Calculated properties

TaPdS2 (R-3m) / PBEsol / calculated E_g: 0.00 eV
Ti3Pt3GeSi2 (Imm2) / rev-vdW-DF2 / calculated E_g: 0.96 eV
AsSeBr (P2_1/m) / r²SCAN+D3(BJ) / calculated E_g: 1.23 eV
Ti3Se2S4 (C2/m), at p = 2 GPa / HISS (remark: doubtful) / calculated E_g: 0.59 eV
PtAu (Pmma) / N12 / calculated E_g: 0.00 eV; vs measured: Au0.5Pt0.5 (alloy): band gap = 0 eV (metallic, no gap)
BaYZn (P4/mmm) / HSE06 / calculated E_g: 0.00 eV
La2RhZnC (P4/mmm) / PBEsol+DMFT / calculated E_g: 0.00 eV
Sn3Si5 (R3m) / r2SCAN / calculated E_g: 0.22 eV